crystal  space group  case  functional  remark  result
cubic Co2Ta  Fd-3m  -  DFT-PBEsol  doubtful  density of states at the Fermi level 1.401 states/eV per atom
InGaAs2  P3m1  on the lattice of InGaSb2  PET-OMat-S (machine-learned potential)  -  shear modulus (Hill average) 21.59 GPa; Young's modulus (Hill average) 43.12 GPa; elastic constant C11 44.49 GPa; elastic constant C12 1.89 GPa; elastic constant C13 -3.25 GPa; elastic constant C33 49.23 GPa